Computed values

r2SCAN+rVV10 run on CaIn₂PaTe₄ (P2/m) finished: cohesive energy (E_coh) = 3.97 eV/atom, theoretical density = 6.09 g cm⁻³
DFT-r2SCAN run on Sc4SnSbN2 (P-6m2) finished: VLT (10 nm film) = 32 %
r2SCAN+rVV10 and r2SCAN run on SrLa₂Te₄ (I-42d) finished: hole polaron effective mass = 0.93 mₑ
r2SCAN+rVV10 run on BiOBr on BiTeCl finished: dipole-induced potential step at the interface = -0.005 eV
HSE06 + SOC run on TiRuRhGa (F-43m) finished: number density of carriers of each sign without doping at 300 K = 3.9e+18 cm⁻³, number density of carriers of each sign without doping at 900 K = 6.9e+19 cm⁻³
r2SCAN + SOC run on FeCo₃Al₄ (P4/mmm) finished: orbital moment μL of Fe for spins parallel to the c axis = 0.042 μB, mL(Fe) with spins along the a direction = 0.046 μB
r2SCAN + SOC run on Sr₂MnPt₇P₃ (I-4m2) finished: magnetocrystalline anisotropy K = -1.34 MJ/m³, magnetocrystalline anisotropy (MCA) = -1.9 meV per magnetic atom
r2SCAN + SOC run on BaEu2(PO4)2 (R-3m) finished: orbital moment μL of Eu for spins parallel to the c axis = -0.007 μB, mL(Eu) with spins along the a direction = -0.012 μB
DFT-r2SCAN run on Sr₈Au₂P (P-1) finished: N(EF) = 0.54 per eV per atom, bare electronic specific heat coefficient γ = 14.0 mJ/(mol K²)
DFT-r2SCAN run on Mg₂Au₂In (P4/mbm), 197Au Mössbauer effect finished: ΔEQ(Au) = -1.20 mm/s, principal EFG component Vzz at the Au site = -10.2 ×10²¹ V/m², asymmetry parameter η of the Au EFG tensor = 0.82
r2SCAN+rVV10 run on BaAu₂Br₈ (I422) finished: magnitude of CQ(Au) = 13.0 MHz, highest nuclear quadrupole resonance frequency of gold = 7.20 MHz
r2SCAN + SOC run on FeRhAs (P2₁/m) finished: μ_orb of Fe (spins ∥ [−0.23 0 1]) = 0.041 μB, μ_orb of Rh (spins ∥ [−0.23 0 1]) = 0.010 μB, orbital moment μL of Fe for b-axis magnetisation = 0.039 μB
r2SCAN+rVV10 run on I4/mmm NbGa₃(001)/Cm B₄C(010) junction finished: interfacial dipole shift = -0.44 eV
HSE06 + SOC run on Ba₄BiPO (I4mm) finished: σ/τ (undoped, 300 K) = 1.6e-06 ×10¹⁸ per Ω m s
DFT-r2SCAN run on KRuV2O8 (C2/m) finished: theoretical bandgap = 1.06 eV
r2SCAN + SOC run on Zr₂Fe₃Ge (P6₃/mmc) finished: orbital moment μL of Zr for spins parallel to the c axis = -0.020 μB, orbital moment μL of Fe for spins parallel to the c axis = 0.051 μB, mL(Zr) with spins along the a direction = -0.026 μB, mL(Fe) with spins along the a direction = 0.059 μB
r2SCAN+U run on EuRu4P12 (Im-3) finished: total magnon bandwidth W_mag = 2.4 meV
DFT-r2SCAN run on Mg2Ir2AgZn5 (P4/mbm) finished: magnitude of CQ(Ir) = 211 MHz, highest nuclear quadrupole resonance frequency of iridium = 108 MHz, principal EFG component Vzz at the Ag site = -1.28 ×10²¹ V/m²
r2SCAN + SOC run on Fe₂Rh₅Al (Pbam) finished: mL(Fe) with spins along the a direction = 0.059 μB, orbital moment μL of Fe for b-axis magnetisation = 0.060 μB
DFT-r2SCAN run on ScAg₂Au (Pmmn) finished: asymmetry parameter η of the Ag EFG tensor = 0.17
r2SCAN shifted to the HSE06 gap run on Rb4LiCu3F12 (I4/mmm) finished: refractive index at 589 nm = 1.56
r2SCAN + SOC run on TiMnCoGa (Pmmm) finished: orbital moment μL of Mn for spins parallel to the c axis = 0.018 μB, mL(Mn) with spins along the a direction = 0.016 μB
r2SCAN+rVV10 run on C₉H₆AuClN₃PS₃ (P-1), 197Au Mössbauer effect finished: ΔEQ(Au) = -5.94 mm/s, principal EFG component Vzz at the Au site = -55.7 ×10²¹ V/m², asymmetry parameter η of the Au EFG tensor = 0.18
DFT-r2SCAN run on OsSi₂ (C2/m) finished: principal EFG component Vzz at the Os site = -28.0 ×10²¹ V/m², asymmetry parameter η of the Os EFG tensor = 0.93, magnitude of CQ(Os) = 581 MHz, highest nuclear quadrupole resonance frequency of osmium = 330 MHz
DFT-r2SCAN run on Zr₂AuAl (Pmmm) finished: magnitude of CQ(Au) = 252 MHz, highest nuclear quadrupole resonance frequency of gold = 143 MHz
r2SCAN + SOC run on MgO (P6₃/mmc), n-type carriers finished: Seebeck coefficient at 600 K and a carrier concentration of 1e+18 cm⁻³ = -478 μV/K, Seebeck coefficient at 600 K and a carrier concentration of 1e+19 cm⁻³ = -283 μV/K, Seebeck coefficient at 600 K and a carrier concentration of 1e+20 cm⁻³ = -112 μV/K
r2SCAN+rVV10 with HSE06 band edges run on F-43m InSb(110) with a P6₄22 TaSi₂(10-10) overlayer (remark: this method failed a lab check: a barrier's change between two metals on one substrate) finished: barrier height ΦBn = -0.24 eV, barrier height ΦBp = 0.30 eV
r2SCAN+U run on ZnCoIrO₆ (P-31c) finished: principal EFG component Vzz at the Co site = -0.44 ×10²¹ V/m²
DFT-r2SCAN run on VFeRuIr (Pmmm), 193Ir Mössbauer spectrum finished: ΔEQ(Ir) = 2.50 mm/s, principal EFG component Vzz at the Ir site = 16.0 ×10²¹ V/m², asymmetry parameter η of the Ir EFG tensor = 0.31
HSE06 + SOC run on MgAgAs-type TiPtGe finished: intrinsic Seebeck coefficient at 900 K with DOS scattering = 496 μV/K
DFT-r2SCAN run on Ta₃WB₄ (Amm2) finished: real part of the dielectric function at 633 nm = -1.2
DFT-r2SCAN run on ZrAuSb₂ (Amm2) finished: magnitude of CQ(Au) = 142 MHz, highest nuclear quadrupole resonance frequency of gold = 76.6 MHz